Task: estimate the PET-OMat-S (machine-learned potential) result for the (0001) surface of dhcp Co (P63/mmc) (10.1 Å film).
Answer: E_surf 2.1 J/m2
When Co (phase not stated) is measured, the mean surface energy is 2.282 J/m² (high temperature, printed temperature unit doubtful).

Q: What does DFT (r2SCAN) give for the (110) surface of IrRhAl2 (P4/mmm) (6.3 Å film)?
A: The workfunction is 4.9 eV.

Q: What does AM05 give for a neutral missing scandium atom in ScInO₃ (R3̄) (40-atom cell)?
A: The total magnetic moment per cell is 2.999 μ_B and the largest local magnetic moment (spin contribution) is 0.463 μ_B.

Q: What does DFT (PBE) give for a (100) slab of Fe₂ZrSi₂ (I4/mmm) (7.6 Å film) (remark: doubtful)?
A: The workfunction is 4.7 eV.